Calculated properties

- elementary step BH3* → BH2* + H* on F-covered Mo(110) with 10.7 preadsorbed F atoms per nm², surface cell area 1.12 nm²: rev-vdW-DF2 (remark: the layer has a lower arrangement that the search missed; the layer rearranges into a higher form than its reference, and a lower one may exist) B-H distance in the transition state (breaking bond) 1.84 Å, magnitude of the transition state's imaginary frequency (rigid slab) 629 cm-1, net Bader charge on the adsorbate in the transition state -0.78 e, zero-point correction to the forward barrier -0.07 eV